Calculated properties

BHO₉P₂RbSc [#2] was studied in r²SCAN, where its magnitude of CQ(Sc) equals 8.27 MHz, its highest-frequency Sc NQR line equals 1.73 MHz, its electric field gradient (EFG) Vzz at hydrogen nuclei equals 4.10 ×10²¹ V/m², its EFG asymmetry (H) equals 0.11, its magnitude of CQ(H) equals 0.283 MHz and its highest-frequency H NQR line equals 0.220 MHz.
Within r2SCAN+rVV10, C₁₁H₁₈N₄O₅SZn [#2] is found to have a magnitude of CQ(S) of 4.26 MHz and a highest-frequency S NQR line of 2.29 MHz.
CaMgTe₂ [#166] was studied in r2SCAN+rVV10, where its magnitude of CQ(Mg) equals 0.564 MHz, its highest-frequency Mg NQR line equals 0.169 MHz, its electric field gradient (EFG) Vzz at tellurium nuclei equals -1.28 ×10²¹ V/m² and its EFG asymmetry (Te) equals 0.00.
Within r2SCAN+U, MoNbO₆V [#15] is found to have a magnitude of CQ(V) of 8.08 MHz, a highest-frequency V NQR line of 1.60 MHz, an electric field gradient (EFG) Vzz at molybdenum nuclei of -10.2 ×10²¹ V/m², an EFG asymmetry (Mo) of 0.80, a magnitude of CQ(Mo) of 5.42 MHz and a highest-frequency Mo NQR line of 1.48 MHz.
Within r2SCAN+U, F₆Ni₂Zn [#136] is found to have a magnitude of CQ(Ni) of 3.79 MHz and a highest-frequency Ni NQR line of 1.90 MHz.
Within r²SCAN, Ga₇La₂Zn [#115] is found to have a magnitude of CQ(Zn) of 12.9 MHz and a highest-frequency Zn NQR line of 3.88 MHz.
Al₁₀CaNi₂ [#63] was studied in r²SCAN, where its magnitude of CQ(Ni) equals 3.38 MHz and its highest-frequency Ni NQR line equals 1.93 MHz.
Within r2SCAN+rVV10, Rb₂STe₂V [#2] is found to have a magnitude of CQ(S) of 3.90 MHz and a highest-frequency S NQR line of 2.12 MHz.
Within r2SCAN+rVV10, BiCsSe₂ [#166] is found to have a magnitude of CQ(Bi) of 16.3 MHz, a highest-frequency Bi NQR line of 2.72 MHz, an electric field gradient (EFG) Vzz at selenium nuclei of -3.42 ×10²¹ V/m² and an EFG asymmetry (Se) of 0.00.
Cl₄Cu₂FrLi [#23] was studied in r2SCAN+rVV10, where its magnitude of CQ(Cl) equals 18.9 MHz and its highest-frequency Cl NQR line equals 9.57 MHz.
C2H9Cl2NNiO4 [P21] was studied in r2SCAN+U+rVV10, where its magnitude of CQ(Ni) equals 12.9 MHz and its highest-frequency Ni NQR line equals 6.45 MHz.
Within r²SCAN, B₂Fe₃Mo₂ [#65] is found to have a magnitude of CQ(B) of 0.245 MHz and a highest-frequency B NQR line of 0.126 MHz.
AlGa₂LaS₆ [#15] was studied in r²SCAN, where its magnitude of CQ(Ga) equals 20.8 MHz, its highest-frequency Ga NQR line equals 10.8 MHz, its electric field gradient (EFG) Vzz at aluminum nuclei equals -1.95 ×10²¹ V/m², its EFG asymmetry (Al) equals 0.51, its magnitude of CQ(Al) equals 6.91 MHz and its highest-frequency Al NQR line equals 1.98 MHz.
As₂CoHf₄Ni [#6] was studied in r²SCAN, where its magnitude of CQ(Ni) equals 15.0 MHz and its highest-frequency Ni NQR line equals 8.05 MHz.
Within r²SCAN, CoMn₂Ti₃ [#123] is found to have a magnitude of CQ(Co) of 24.1 MHz and a highest-frequency Co NQR line of 5.17 MHz.
Within r²SCAN, Co₂InNb₂Sb [#122] is found to have a magnitude of CQ(Co) of 12.7 MHz, a highest-frequency Co NQR line of 2.57 MHz, an electric field gradient (EFG) Vzz at indium nuclei of -0.67 ×10²¹ V/m², an EFG asymmetry (In) of 0.00, a magnitude of CQ(In) of 12.6 MHz and a highest-frequency In NQR line of 2.10 MHz.
Hf₂Pd₄Sb₄Ti [#121] was studied in r²SCAN, where its magnitude of CQ(Ti) equals 5.15 MHz and its highest-frequency Ti NQR line equals 1.10 MHz.
Within r²SCAN, AlPdRh₂Zn₂Zr₃ [#38] is found to have a magnitude of CQ(Al) of 2.56 MHz and a highest-frequency Al NQR line of 0.737 MHz.
Within r²SCAN, CaLaO₄ [#8] is found to have a magnitude of CQ(La) of 26.6 MHz and a highest-frequency La NQR line of 5.69 MHz.
F₆NaRb₂Ti [#71] was studied in r2SCAN+U, where its magnitude of CQ(Na) equals 0.258 MHz, its highest-frequency Na NQR line equals 0.130 MHz, its electric field gradient (EFG) Vzz at titanium nuclei equals 8.97 ×10²¹ V/m², its EFG asymmetry (Ti) equals 0.17, its magnitude of CQ(Ti) equals 53.6 MHz and its highest-frequency Ti NQR line equals 11.4 MHz.
AlCaOP [#26] was studied in r²SCAN, where its magnitude of CQ(Al) equals 6.12 MHz, its highest-frequency Al NQR line equals 1.83 MHz, its electric field gradient (EFG) Vzz at phosphorus nuclei equals -3.78 ×10²¹ V/m², its EFG asymmetry (P) equals 0.96, its electric field gradient (EFG) Vzz at oxygen nuclei equals 4.09 ×10²¹ V/m² and its EFG asymmetry (O) equals 0.78.
Within r²SCAN, RbBe2(BO3)F2 [R32] is found to have a magnitude of CQ(Be) of 0.210 MHz, a highest-frequency Be NQR line of 0.105 MHz, an electric field gradient (EFG) Vzz at boron nuclei of 2.62 ×10²¹ V/m², an EFG asymmetry (B) of 0.00, a magnitude of CQ(B) of 2.57 MHz and a highest-frequency B NQR line of 1.28 MHz.
Within r²SCAN, CGaMn₂ MAX phase is found to have a magnitude of CQ(Ga) of 41.0 MHz, a highest-frequency Ga NQR line of 20.5 MHz, an electric field gradient (EFG) Vzz at carbon nuclei of 0.46 ×10²¹ V/m² and an EFG asymmetry (C) of 0.00.
Within r2SCAN+U, BaLa₂Mn₃O₉ [#165] is found to have a magnitude of CQ(La) of 5.03 MHz and a highest-frequency La NQR line of 1.08 MHz.